First-principles data

1. Si dangling bond (backed by two Si and one O) near the interface of SiO2 on Si(001) (model 3), 0.8 Å into the Si from interface 2: HSE (remark: one site in one model; shallow levels aren't counted) energetically favored charge state with E<sub>F</sub> at the VBM of silicon 1 e, stable charge state at the Si CBM 0.00 e
2. a Si dangling bond (backed by three Si) near the interface of HfO2/nitrided SiO2 on Si(001), 1.1 Å into the Si from interface 1, the upper (001) face of Si against SiO2: HISS (remark: one site in one model; shallow levels aren't counted) energetically favored charge state with E<sub>F</sub> at the VBM of silicon 1 e, stable charge state at the Si CBM -1 e